crystal & space group & functional & calculated bandgap [eV] \\
\hline
TiSe$_{2}$O$_{6}$ & No. 14 & HSE06 hybrid DFT & 4.03 \\
LiInAs2O7 & C2 & r2SCAN meta-GGA & 3.55 \\
CsUO3Cl & P21/m & HSE06 hybrid DFT & 3.79 \\
CdKCsF$_{4}$ & No. 107 & HSE06 hybrid DFT & 6.01 \\
VO$_{2}$F & No. 9 & GW (G0W0 from r2SCAN) & 3.23 \\
CrScZnO$_{4}$ & No. 74 & HSE06 hybrid DFT & 4.63 \\
AuCu$_{2}$Cs$_{2}$I$_{6}$ & No. 12 & HSE06 hybrid DFT & 0.66 \\
In$_{4}$PdYb & No. 63 & r2SCAN meta-GGA & 0.00 \\
ZrFr$_{2}$S$_{3}$ & No. 63 & HSE06 hybrid DFT & 2.76 \\
InCaF$_{5}$ & No. 71 & r2SCAN meta-GGA & 6.04 \\
ZnFe$_{3}$Sb$_{8}$ & No. 10 & HSE06 hybrid DFT & 0.00 \\
Ti$_{6}$CuN$_{4}$ & No. 63 & HSE06 hybrid DFT & 0.00 \\